Ni(111) (clean surface), ordered monolayer of the carboxylic acid C12H24O3 (R-COOH → RCOO* + ½ H2, R = 11-hydroxyundecyl), molecular coverage 5.5 nm⁻², 2 per periodic cell
functional: r2SCAN+rVV10 on rev-vdW-DF2 geometries
remark: not checked against measurements
reaction energy per molecule (from the uncoated surface and the gas, negative if favourable): -2.13 eV
work function of the uncoated surface: 5.02 eV

Rh(111) (clean surface), ordered monolayer of the amine C4H11N (R-NH2 → RNH2*, R = butyl), molecular coverage 4.02 nm⁻², 1 per periodic cell
functional: optB88-vdW on rev-vdW-DF2 geometries
remark: not checked against measurements
reaction energy per molecule (from the uncoated surface and the gas, negative if favourable): -1.48 eV